SrFeAl11 in C2/m
functional: DFT (r2SCAN)
mean atomic volume: 17 Å^3/atom

RhGa2 in Cmcm
functional: DFT (r2SCAN)
unscreened Drude ħω_p: 4.20 eV
lowest of the three principal unscreened plasma energies: 2.80 eV
position of the lowest plasmon resonance: 16.67 eV
fraction of incident sunlight absorbed by an opaque specimen: 47 %
visible light transmittance of a 10 nm film: 27 %
bandwidth of hyperbolic dispersion: 0.00 eV

La2Si2O7 in C2/m
functional: DFT (r2SCAN)
formation energy per atom: -3.4 eV/atom

KAg2IrBr8 in P-1
functional: r²SCAN+rVV10
mean atomic volume: 28 Å^3/atom